Computed values

Q: What does HSE06 on r²SCAN geometries give for an O atom (bonded to 1 In, 1 Ga and 2 Zn; 3.28 Å from the defect) at an O vacancy (charge +2; the missing O was bonded to 1 Ga and 2 Zn; nearest metals Zn at 2.1 Å, Zn at 3.1 Å, Zn at 3.3 Å, Zn at 3.4 Å and In at 3.4 Å) in amorphous InGaZnO₄ with a low mass density of 5.24 g cm⁻³ (remark: such values missed their lab check; a learned potential made the glass; includes a lasting rearrangement of the glass)?
A: The ¹⁷O quadrupole coupling constant (C_Q) is 1.18 MHz.